With rev-vdW-DF2, we obtain for flake-C13 adsorbed on Mo(321) (flake-C13: three fused rings of six bare carbon atoms, around one that they share) a nearest surface Mo distance from adsorbate C of 2.04 angstrom and a longest carbon-carbon bond length in the adsorbate of 1.47 angstrom.
With r2SCAN meta-GGA, we obtain for a C$_{\mathrm{O}}$-C$_{\mathrm{O}}$ pair in alpha-quartz silica (q = 0) an average net Bader charge of 2 silicon atoms at a distance of 1.9 Å from the defect centre of 3.10 e, a Bader charge on a single Si atom at 2.6 Å from the defect centre of 3.11 e, a Bader charge on a single O atom at 2.7 Å from the defect centre of -1.61 e, an average net Bader charge of 2 oxygen atoms at a distance of 2.8 Å from the defect centre of -1.62 e, a Bader charge on a single O atom at 2.9 Å from the defect centre of -1.61 e and a Bader charge on a single Si atom at 3.1 Å from the defect centre of 3.11 e.
With r2SCAN meta-GGA, we obtain for Al-doped ferroelectric HfO$_2$ (Pca21, 12.5% cation substitution, 3.12% of O sites vacant for charge compensation) with dopants filling adjacent (001) cation planes one after another (0 GPa, relaxed Hf$_{28}$Al$_4$O$_{62}$ supercell, single domain, 1-axis on the long axis, 3-axis on the polarization vector as defined from cubic fluorite) (remark: not checked against measurements) a stiffness matrix element C44 of 70 GPa, a stiffness matrix element C55 of 33 GPa and a stiffness matrix element C66 of 95 GPa.
Calculations on platinum (Fm$\bar{3}$m) (under (001)[100] shear, all other stress components relaxed) with DFT (PBEsol) (remark: the same calculation in r2SCAN missed its lab check; sensitive to the electronic smearing) yield an ideal shear strength (first maximum of the true stress) of 2.50 GPa.
With RPBE//rev-vdW-DF2, we obtain for a layer of surface-bound CN on a (110) slab of tetragonal MoSi$_2$ terminated by both Mo and Si atoms (lateral cell area: 1.25 nm²) (remark: not checked against measurements; at best metastable in rev-vdW-DF2) a ΔE$_f$ per adsorbate at θ = 8.0 nm⁻² (ref. CH$_4$(g), NH$_3$(g), H$_2$(g)) of 3.24 eV.
Calculations on gaseous Si(OMe) (name: methoxosilicon) with ωB97M-V//ωB97X-D3(BJ) yield a Si 3p AO contribution to the excess-electron MO (optimized anion) of 89 %, an O 2p AO contribution to the excess-electron MO (optimized anion) of 7 % and a root-mean-square (RMS) radius of the orbital occupied by the extra electron in the geometry-optimized anion of 2.2 angstrom.
With a collision-limit estimate on ωB97M(2)//PBE0-D3(BJ), we obtain for the gas-phase reaction BiMe2(OtBu) → BiMe2 + OtBu (remark: not checked against measurements) an upper bound on log10(k∞/s⁻¹) at 200 °C of -10.3, an upper bound on log10(k∞/s⁻¹) at 300 °C of -5.1 and an upper bound on log10(k∞/s⁻¹) at 400 °C of -1.5.
With LAK on r2SCAN+rVV10 geometries, we obtain for 2H-WS2 (P63/mmc) with P on 1% of the S sites (3.7×10²⁰ cm⁻³) (bulk layered crystal, periodic array of neutral dopants, at the undoped r2SCAN+rVV10 lattice, no spin-orbit coupling) (remark: the same calculation in HSE06 missed its lab check) a calculated E$_g$(charged) − E$_g$(neutral) for the undoped host with as many holes in jellium of 0.002 eV, an optical mass of the pristine host at the same hole density with compensating jellium of 0.693 m0 and an unscreened plasma energy of the undoped host at the same hole concentration with a jellium background of 0.856 eV.
Calculations on wurtzite GaN with 16.7% Y on the cation sublattice (-3% biaxially strained (0001) film, disorder represented by a single Ga$_{40}$Y$_8$N$_{48}$ SQS, concerted polarization flip through the flat-layered hexagonal structure) with r2SCAN+rVV10 yield a switched charge density along c divided by two (P$_s$) of 135.1 μC/cm², an average anion displacement relative to the cations of 1.382 angstrom and an effective anion charge averaged over the switching path of -2.88 e.
With RPBE//r2SCAN+rVV10, we obtain for the reaction NiI* + Cl* → Ni vacancy + NiClI(g) at a top Ni atom (originally bonded to 5 Cl) on NiCl$_2$(10$\bar{1}$4) facet (A = 1.44 nm² per surface cell) (remark: not checked against measurements) an energy required for desorption of the etch product of 1.22 eV.
Calculations on gaseous Rh(chd)⁻ (triplet, anion of: (1,3-cyclohexadiene)rhodium) with PBE0-D3(BJ)//ωB97X-D3(BJ) (remark: the singlet is spin-contaminated, so the true gap is probably about twice this) yield a singlet–triplet splitting ΔE$_{ST}$ (singlet minus triplet, no ZPE) of 0.19 eV.
Calculations on gaseous Fe(CO)3(NH3)⁻ (doublet, anion of: amminetricarbonyliron) with ωB97X-D3(BJ) yield a maximum net Hirshfeld spin population (α − β) on one metal-bound CO of -0.07 and a Hirshfeld ρ$_{spin}$(NH3) of 0.03.
Calculations on the reaction Br* + H* → HBr(g) (recombinative desorption) at two top atoms that surface each other across a trough (Si-Br and Si-H) on hydrogen-passivated silicon (110) surface outside the reaction site (lateral cell area of 1.25 nm²) with HSE06-D3(BJ)//r2SCAN+rVV10 (remark: r2SCAN+rVV10 missed its lab check on barriers; no saddle was found) yield a reaction barrier of 3.24 eV.
Calculations on a Zn atom (neighbours O at 1.94, 1.96, 1.98 and 2.06 Å; nearest metal Zn at 2.92 Å; 2.43 Å from the defect) at interstitial H (charge +1; as a hydroxyl; nearest metals Zn at 2.4 Å, Zn at 2.5 Å, In at 2.5 Å, Zn at 2.5 Å and Ga at 2.6 Å) in amorphous oxide with a metal composition of In:Ga:Zn = 5:1:6 with LAK on r2SCAN geometries (remark: such values missed their lab check; a learned potential made the glass; the sign means little, as η is near 1) yield a ⁶⁷Zn quadrupolar coupling constant C_Q of -15.5 MHz and a quadrupole asymmetry parameter η of 0.99.
Calculations on Ni_6 cluster on 1L-MoS$_2$ (no chemical reaction with the support) with rev-vdW-DF2 (remark: the same calculation in r2SCAN+rVV10 missed its lab check) yield an energy of the heaped or upright form less the flat-lying form of 0.49 eV.
With PBE0-D3(BJ)//ωB97X-D3(BJ), we obtain for MoOCl$_4$ + CH$_3$ → MoOCl$_3$ + CH$_3$Cl (abstraction, gas phase) (remark: the same calculation in ωB97M-V missed its lab check on activation energies) a H(TS) − H(separated reactants) at 298 K on the doublet (S = 1/2) surface of -15.0 kJ mol⁻¹.